PBEsol + Landauer transport run on B impurity at the hcp Ru (11-23)[1-100] symmetric tilt GB, interstitial, 1.21 solute atoms per nm² (remark: the same calculation in r2SCAN missed its lab check on pure metals' clean boundaries; may not be converged) finished: ΔRA relative to the clean boundary = 0.010 fΩ m², specific resistance = 0.658 fΩ m², average probability of electron reflection = 53.2 %, Landauer–Büttiker conductance per unit area = 0.8094 ×10¹⁵ S/m²